compound; space group; functional; result
Ba2MgTeO6; Fm-3m; HSEsol; calculated electronic band gap 4.29 eV
LiWRu2; Fm-3m; DFT-r2SCAN; E_f -0.06 eV atom⁻¹